First-principles data

When rhombohedral LaMg₃Rh₈ [R3m, rhombohedral] is calculated with r2SCAN, the spectral reflectance R(λ) at 450 nm is 61 %, the spectral reflectance R(λ) at 550 nm is 67 %, the spectral reflectance R(λ) at 633 nm is 70 % and the spectral reflectance R(λ) at 650 nm is 71 %.